Simulation summary

compound	system	theory	shortest O–Ti distance between the molecule and the surface (O in the molecule, Ti in the surface) [angstrom]	z(Mo, precursor) − z(top heavy atom, undisturbed layer) [angstrom]	net Bader charge of the adsorbed molecule [e]
bare (100) face of TiN	tricarbonyl(cycloheptatriene)molybdenum adsorbed on a full inhibitor layer of bis(dimethylamino)dimethylsilane (bound by SiMe2(NMe2)2 → SiC4H12N* + C2H6N*; 1.1 per nm²), 1.78 nm² cell	r2SCAN+rVV10	2.22	1.8	-0.89